Bis(1-dimethylamino-2-propoxo)copper adsorbed on a full inhibitor layer of (dimethylamino)trimethylsilane (bound by SiMe3(NMe2) + H* → SiC3H9* + C2H7N; 2.8 per nm²) on a-SiO2 slab with 4.1 surface OH per nm² (supercell area 1.45 nm², p_gas = 10 Pa) was studied in transition-state theory on HSE06-D3(BJ)//r²SCAN+rVV10 (remark: not checked against measurements; crowded by its periodic images; one patch of a glass that a learned potential made; the slab has a lower form; with estimated vibrations), where its log10 of the equilibrium fractional coverage by the intact molecule, ignoring reactions (250 °C) equals -8.7.